Computed values

cobaltite (cobalt sulfarsenide), (0 0 1) surface, outermost layer S, subsurface Co and, on the other side, outermost layer As, subsurface Co; r²SCAN; surface energy averaged over both terminations: 1.22 J/m2; average isotropic surface stress (positive = tensile): 0.0 N/m
InAgTeS (space group Cc, no. 9), (1 1 -1) surface, outermost layer Ag, subsurface S and, on the other side, outermost layer Te, subsurface In, Te and In; r²SCAN+rVV10; surface energy averaged over both terminations: 0.45 J/m2; average isotropic surface stress (positive = tensile): 0.2 N/m